First-principles data

crystal; space group; case; theory; remark; result
tetragonal Ni₂AuCu; I4̄m2; -; r2SCAN; -; "density of states within about 0.2 eV of the Fermi energy 1.034 states/eV per atom; average Fermi velocity 2.519 10⁵ m/s; spin polarization ratio near the Fermi energy -69.07 %; maximum local spin moment 0.705 μ_B"
tetragonal SrZnIn₂Sn(100) surface; I4mm; 4.7 Å film; r2SCAN; doubtful; density of states within about 0.2 eV of the Fermi energy 0.573 states/eV per atom
rhombohedral RhPdO₂(101̄0) surface; R3̄m; 4.4 Å film; r2SCAN; -; density of states within about 0.2 eV of the Fermi energy 0.659 states/eV per atom
rhombohedral Mg₂Pd₄AuBi; R3̄m; -; HSE06; -; density of states within about 0.2 eV of the Fermi energy 0.288 states/eV per atom
Pt3Ag2; -; (0001) film, about 12 Å thick; PBEsol; -; density of states within about 0.2 eV of the Fermi energy 0.658 states/eV per atom
Sr5MgIn4; -; (110) film, about 9 Å thick, with Hg for the outermost In; MS1; doubtful; density of states within about 0.2 eV of the Fermi energy 0.713 states/eV per atom
orthorhombic SrNiGe₂(001) surface; Cmcm; 4.2 Å film; PBEsol; -; density of states within about 0.2 eV of the Fermi energy 0.776 states/eV per atom
ScHfZn₂; -; (110) slab, about 9 Å thick, with Ag for the outermost Hf; BEEF-vdW; -; density of states within about 0.2 eV of the Fermi energy 0.756 states/eV per atom
ThCr2Si2-type SrCo₂Si₂(100) surface; -; 7.8 Å film; BLYP; -; density of states within about 0.2 eV of the Fermi energy 0.534 states/eV per atom
Sc3IrGa5; P-62m; (10-10) surface, 22.8 Å film; r2SCAN+SOC; -; density of states within about 0.2 eV of the Fermi energy 0.425 states/eV per atom
trigonal SrLaCu₂Sb₂; P3̄m1; -; LDA; -; density of states within about 0.2 eV of the Fermi energy 0.386 states/eV per atom
CrCo5; Amm2; (010) surface, 4.9 Å film; r2SCAN; doubtful; "density of states within about 0.2 eV of the Fermi energy 0.878 states/eV per atom; spin polarization ratio near the Fermi energy -50.47 %; maximum local spin moment 2.088 μ_B"
tetragonal Pt₂Cu; I4/mmm; -; LDA+SOC; -; "density of states within about 0.2 eV of the Fermi energy 0.971 states/eV per atom; average Fermi velocity 3.623 10⁵ m/s"
La4In2O; I4/mmm; (100) surface, 12.2 Å film; PBEsol; -; density of states within about 0.2 eV of the Fermi energy 1.063 states/eV per atom
Mn2Fe5; P-1; (010) surface, 10.6 Å film; r2SCAN; -; "density of states within about 0.2 eV of the Fermi energy 0.696 states/eV per atom; spin polarization ratio near the Fermi energy -56.37 %; maximum local spin moment 3.938 μ_B"
orthorhombic Pd₃CuZn(110) surface; Cmcm; 7.9 Å film; r2SCAN; doubtful; density of states within about 0.2 eV of the Fermi energy 0.397 states/eV per atom
Mg4Pd5Au; P4/mmm; (110) surface, 4.5 Å film; HSE06; doubtful; density of states within about 0.2 eV of the Fermi energy 0.234 states/eV per atom
rhombohedral PtBi₂Se(112̄0) surface; R3̄m; 7.9 Å film; HSE06; -; density of states within about 0.2 eV of the Fermi energy 0.456 states/eV per atom
MgTiCuIn; -; (110) slab, about 11 Å thick; r2SCAN; -; density of states within about 0.2 eV of the Fermi energy 0.900 states/eV per atom
orthorhombic MoReSe₄; Pmmn; isolated sheet, 1 layer; HISS; -; density of states within about 0.2 eV of the Fermi energy 0.377 states/eV per atom
orthorhombic Ti₂IrRh; Cmcm; -; r2SCAN; -; density of states within about 0.2 eV of the Fermi energy 0.429 states/eV per atom
Ag5Se4; I4/m; -; BEEF-vdW; -; density of states within about 0.2 eV of the Fermi energy 0.493 states/eV per atom
HfCu₂In; -; (110) slab, about 9 Å thick, with Au for the outermost Cu; rev-vdW-DF2; -; density of states within about 0.2 eV of the Fermi energy 0.603 states/eV per atom
NbPtS2Se2; Pm; sheet, 3 layers; HSEsol; -; density of states within about 0.2 eV of the Fermi energy 0.394 states/eV per atom
rhombohedral Y₂Pd₆B(101̄1) surface; R3̄m; 9.7 Å film; r2SCAN+SOC; doubtful; density of states within about 0.2 eV of the Fermi energy 0.318 states/eV per atom
tetragonal MnFe₂Ni(100) surface; I4/mmm; 3.5 Å film; BEEF-vdW; -; "density of states within about 0.2 eV of the Fermi energy 1.007 states/eV per atom; spin polarization ratio near the Fermi energy -68.92 %; maximum local spin moment 3.787 μ_B"
TiRuRhIn; F-43m; (110) surface, 6.6 Å film; r2SCAN; -; density of states within about 0.2 eV of the Fermi energy 0.662 states/eV per atom
ScHfNi; Pnma; (001) surface, 7.6 Å film; HSE06; -; density of states within about 0.2 eV of the Fermi energy 0.554 states/eV per atom
tetragonal W₈Ru(110) surface; I4/mmm; 13.3 Å film; r2SCAN; -; density of states within about 0.2 eV of the Fermi energy 0.835 states/eV per atom
rhombohedral Ti₄Ru(112̄0) surface; R3̄m; 8.8 Å film; r2SCAN; -; density of states within about 0.2 eV of the Fermi energy 1.163 states/eV per atom
YCoGe2; Cmcm; -; optB86b-vdW; -; density of states within about 0.2 eV of the Fermi energy 0.489 states/eV per atom
monoclinic Mo₂P₃As(010) surface; Cm; 7.9 Å film; PBEsol; -; density of states within about 0.2 eV of the Fermi energy 0.771 states/eV per atom